Compound	Space group	Functional	Remark	Alloy formation enthalpy from the Imm2 parent compounds Ga2BAs2Sb and Ga2AlAs2Sb [meV/atom]
Ga4AlBAs4Sb2	No. 8	rSCAN	doubtful: it includes the strain energy of another functional's geometry	18.96